Q: What does r²SCAN+rVV10 give for tricarbonyl(2,3-dimethylbutadiene)ruthenium adsorbed on a full inhibitor layer of butanal (bound by butanal → C4H7O* + ½ H2; 3.8 per nm²) on clean (0001) surface of ruthenium (1.57 nm² supercell)?
A: The minimum distance between hydrogen atoms of the molecule and hydrogen atoms of the inhibitors is 2.06 Å, the height of the precursor Ru atom above the topmost heavy atom of the undisturbed layer is 2.2 Å and the Bader net charge of the adsorbate is -0.01 e.